Calculated properties

MACE-MPA-0 (machine-learned potential) gives cubic In3HfN4 (Pm-3m) a min. optical phonon freq. at Γ (imag. as negative) of 65.52 cm-1.
SevenNet-0 (machine-learned potential) gives orthorhombic SnGe2SiO8 (Immm) a min. optical phonon freq. at Γ (imag. as negative) of -144.0 cm-1.